Simulation summary

amorphous InGaZnO4, Zn atom (bonded to 4 O; 2.70 Å from the defect) at interstitial H (charge -1; as H on metal; nearest metals Zn at 1.6 Å, Ga at 1.9 Å, Zn at 2.7 Å, Zn at 3.0 Å and Zn at 3.6 Å) / LAK on r2SCAN geometries (remark: such values missed their lab check; a learned potential made the glass; usually not the lowest form at this charge) / QCC C_Q for Zn-67 -30.3 MHz